Simulation summary

formula & space group & case & functional & surface energy [J/m²] \\
\hline
orthorhombic Cd$_5$SeTe$_4$ & Imm2 & (010)-oriented surface, thickness t = 11.3 Å & bond-order (force field) & 0.59 \\